Simulation summary

| Formula | Case | Method | Remark | In 3d binding energy relative to the average for indium in the defect-free film [eV] |
|---|---|---|---|---|
| amorphous InGaZnO4 of low density (5.53 g/cm³) | In atom (neighbours O at 2.08, 2.15, 2.17, 2.22, 2.31 and 2.32 Å; nearest metal Zn at 3.23 Å; 2.85 Å from the defect) at interstitial H (charge +1; as a hydroxyl; nearest metals Zn at 2.6 Å, In at 2.7 Å, In at 2.8 Å, Ga at 3.2 Å and Ga at 3.2 Å) | r²SCAN ΔSCF | not checked against measurements; a learned potential made the glass; includes a lasting rearrangement of the glass; without the cell's charged background, about 0.2 eV higher per unit of positive charge | 0.05 |